Q: What does LAK on r²SCAN geometries give for an In atom (bonded to 6 O; 3.61 Å from the defect) at interstitial H (charge -1; as H on metal; nearest metals Ga at 1.6 Å, Zn at 2.5 Å, Zn at 2.8 Å, Ga at 3.1 Å and Ga at 3.2 Å) in amorphous InGaZnO4 (cooled at 270 K/ps) (remark: such values missed their lab check, which had only other elements; a learned potential made the glass; usually not the lowest form at this charge)?
A: The indium-115 quadrupolar coupling C_Q is -132 MHz.